First-principles data

1. bare W(110), H2 adsorbed on a full inhibitor layer of CF3COOH (bound by CF3COOH → C2OF3* + O* + ½ H2; 3.4 per nm²), 1.48 nm² cell, gas at 10 Pa: transition-state theory on optB88-vdW//r2SCAN+rVV10 (remark: r2SCAN+rVV10 missed its lab check on layers' densities and losses) log10 θeq of the intact molecule at 250 °C, neglecting reactions -11.2
2. bare Ru(0001), reaction Hf(NMe2)4 → C8H23HfN4* + H* (by C-H scission; Hf(NMe2)4 = tetrakis(dimethylamido)hafnium) at a full inhibitor layer of 1-octanethiol (bound by OctSH → C8H17S* + ½ H2; 5.7 per nm²), 1.57 nm² cell, gas at 10 Pa: transition-state theory on r2SCAN+rVV10 (remark: not checked against measurements; a structure isn't fully relaxed; from a constrained structure, not a true saddle; the inhibitors move aside, over an unknown barrier; with estimated vibrations) Arrhenius activation energy of the reaction from the adsorbed state at 250 °C 5.16 eV, log10 of the prefactor of the reaction from the adsorbed state in s⁻¹ at 250 °C 8.6, log10 of the forward rate constant from the adsorbed state (s⁻¹) at 250 °C -41.1, decadic logarithm of the reaction probability per incident molecule at 250 °C -56.5
3. amorphous SiO2 surface with an OH density of 4.1 nm⁻², H2 adsorbed on a full inhibitor layer of octylphosphonic acid (bound by OctPO3H2 + OH* → PC8H18O3* + H2O; 4.1 per nm²), 1.45 nm² supercell: HSE06-D3(BJ)//r2SCAN+rVV10 (remark: r2SCAN+rVV10 missed its lab check on layers' densities and losses; one patch of a glass that a learned potential made; the reference surface relaxed to a lower form; the slab has a lower form) molecular adsorption energy (negative if bound) -0.05 eV
4. amorphous HfO2 with 6.7 OH per nm², reaction Hf(NEtMe)4 → HfC12H32N4(H)* (in which the surface's O-H bond parts, with what it took from the surface in brackets; Hf(NEtMe)4 = tetrakis(ethylmethylamido)hafnium), 1.19 nm² cell, gas at 10 Pa: transition-state theory on optB88-vdW//r2SCAN+rVV10 (remark: r2SCAN+rVV10 missed its lab check on sticking probabilities; crowded by its periodic images; includes a rearrangement of the surface; one patch of a glass that a learned potential made; the product can fall back, so it assumes a further step that takes 1 s; with estimated vibrations) log10 of the net rate per site in s⁻¹ at 150 °C, ignoring competing reactions 4.1, log10 of the net rate per site in s⁻¹ at 250 °C, ignoring competing reactions 4.1, log10 of the net rate per site in s⁻¹ at 350 °C, ignoring competing reactions 3.8, log10 of the net rate per site in s⁻¹ at 450 °C, ignoring competing reactions 1.0
5. a-Si3N4 with an areal density of 4.3 per nm² for NH2 and 4.3 per nm² for NH, reaction N-H* + Cu(dmap)2 → N-Cu(dmap)* + Hdmap (Cu(dmap)2 = bis(1-dimethylamino-2-propoxo)copper), 2.33 nm² supercell: r2SCAN+rVV10 (remark: one patch of a glass that a learned potential made; the slab has a lower form) ZPE contribution to the energy of the transition state measured from the separated reactants -0.01 eV
6. amorphous Al2O3 surface with an OH density of 7.2 nm⁻², reaction MoCl5 → MoCl4* + Cl* at a full inhibitor layer of octylphosphonic acid (bound by OctPO3H2 → OctPO3H2*; 4.5 per nm²), less one molecule per cell,, 1.11 nm² supercell: HSE06-D3(BJ)//r2SCAN+rVV10 (remark: not checked against measurements; an unconfirmed saddle; one patch of a glass that a learned potential made; the reference layer relaxed to a lower form; the slab has a lower form) ΔETS (vs. separated reactants) 0.74 eV, transition-state energy relative to the adsorbed state 1.85 eV, change in transition-state energy due to the inhibitor (inhibited − uninhibited, most favorable site on each) 2.71 eV
7. bare Cu(111), reaction HfCpCl3 → Hf(C5H5)Cl2* + Cl* (HfCpCl3 = trichloro(cyclopentadienyl)hafnium) at a full inhibitor layer of acetic acid (bound by AcOH → C2H3O2* + ½ H2; 6.7 per nm²), less one molecule per cell,, 1.48 nm² cell, gas at 10 Pa: transition-state theory on rev-vdW-DF2//r2SCAN+rVV10 (remark: not checked against measurements; from a constrained structure, not a true saddle; the inhibitors move aside, over an unknown barrier; the product can fall back, so it assumes a further step that takes 1 s; the top may be a constrained point on the way into the layer; with estimated vibrations) log10 of the net rate per site in s⁻¹ at 150 °C, ignoring competing reactions -8.1, log10 of the net rate per site in s⁻¹ at 250 °C, ignoring competing reactions -9.2, log10 of the net rate per site in s⁻¹ at 350 °C, ignoring competing reactions -9.9
8. amorphous Ta2O5 with 4.7 OH per nm², reaction O-[C3H9Si]* + MoCl5 → O-MoCl4* + [C3H9Si]Cl at a full inhibitor layer of (dimethylamino)trimethylsilane (bound by SiMe3(NMe2) + H* → SiC3H9* + C2H7N; 3.9 per nm²), less one molecule per cell,, 1.27 nm² cell, gas at 10 Pa: transition-state theory on r2SCAN+rVV10 (remark: not checked against measurements; one patch of a glass that a learned potential made; the slab has a lower form; with estimated vibrations) log10 of the prefactor of the reaction from the adsorbed state in s⁻¹ at 400 °C 12.4
9. bare TiN(100), reaction Ru(EtCp)2 → C14H17Ru* + H* (by C-H scission, on the surface's metal atoms; Ru(EtCp)2 = bis(ethylcyclopentadienyl)ruthenium) at a full inhibitor layer of octylphosphonic acid (bound by OctPO3H2 → PC8H18O3* + ½ H2; 5.0 per nm²), less one molecule per cell,, 1.78 nm² cell: rev-vdW-DF2//r2SCAN+rVV10 (remark: not checked against measurements; a lower path may exist; from a constrained structure, not a true saddle) ΔETS (vs. separated reactants) 3.26 eV, change in transition-state energy due to the inhibitor (inhibited − uninhibited, most favorable site on each) 2.78 eV
10. Si(100)-(2×1), with one H on each dimer atom, carrying the product of Ru(chd)(CO)3 → Ru(chd)(CO)2* + CO, H2 adsorbed, lateral cell area 1.18 nm², under 10 Pa of gas: transition-state theory on optB88-vdW//r2SCAN+rVV10 (remark: not checked against measurements) log10 θeq of the intact molecule at 250 °C, neglecting reactions -7.2
11. OH-terminated a-MoO3 (4.1 OH/nm²) as a model for molybdenum native oxide, reaction O-[C4H12NSi]* + MoCl5 → O-MoCl4* + [C4H12NSi]Cl at a full inhibitor layer of bis(dimethylamino)dimethylsilane (bound by SiMe2(NMe2)2 + H* → SiC4H12N* + C2H7N; 2.0 per nm²), less one molecule per cell,, 1.46 nm² supercell: rev-vdW-DF2//r2SCAN+rVV10 (remark: not checked against measurements; an unconfirmed saddle; one patch of a glass that a learned potential made) ΔETS (vs. separated reactants) 0.36 eV, transition-state energy relative to the adsorbed state 1.60 eV
12. hydrogen-passivated Si0.5Ge0.5(100)-(2×1) surface with a single H on every dimer atom, reaction Ge-H* + Ru(tmm)(CO)3 → Ge-Ru(CO)3(tmm·H)* (Ru(tmm)(CO)3 = tricarbonyl(trimethylenemethane)ruthenium), lateral cell area 1.22 nm², under 10 Pa of gas: transition-state theory on r2SCAN+rVV10 (remark: this method missed its lab check on sticking probabilities; a higher saddle may lie on the way; an unconfirmed saddle; from a constrained structure, not a true saddle; one random arrangement of the alloy) log10 of the net rate per site in s⁻¹ at 250 °C, ignoring competing reactions -10.7, log10 of the net rate per site in s⁻¹ at 350 °C, ignoring competing reactions -8.9, log10 of the net rate per site in s⁻¹ at 450 °C, ignoring competing reactions -7.8
13. model ruthenium native oxide, disordered RuO2 on Ru(0001), OH density 3.8 per nm², reaction Ru(chd)(CO)3 → Ru(chd)(CO)2* + CO* (Ru(chd)(CO)3 = tricarbonyl(1,3-cyclohexadiene)ruthenium), 1.57 nm² supercell: RPBE//r2SCAN+rVV10 (remark: r2SCAN+rVV10 missed its lab check on barriers; its electronic state is in doubt; one patch of a glass that a learned potential made) ΔETS (vs. separated reactants) 2.07 eV
14. Cu2O(100) with 5.6 bridging OH per nm² (a model of copper's native oxide), carrying the product of O-H* + Mo(NMe2)4 → O-Mo(NMe2)3* + HNMe2, reaction Mo(NMe2)3* + H2 → MoH(NMe2)2* + HNMe2, 1.43 nm² supercell: r2SCAN+rVV10 (remark: not checked against measurements) reaction energy with the products still adsorbed, referenced to the separated reactants -0.10 eV
15. wurtzite CoO(0001) with 5.7 bridging OH per nm² (a model of cobalt's native oxide), reaction O-H* + Ru(tmm)(CO)3 → O-Ru(CO)3(tmm·H)* (Ru(tmm)(CO)3 = tricarbonyl(trimethylenemethane)ruthenium) at a full inhibitor layer of ethanol (bound by EtOH + OH* → C2H5O* + H2O; 5.7 per nm²), less one molecule per cell,, 1.40 nm² cell, gas at 10 Pa: transition-state theory on optB88-vdW//r2SCAN+rVV10 (remark: not checked against measurements; a higher saddle may lie on the way; from a constrained structure, not a true saddle; the constraint may raise the top; this method nearly closes the oxide's gap; with estimated vibrations) log10 of the forward rate constant from the adsorbed state (s⁻¹) at 250 °C -12.3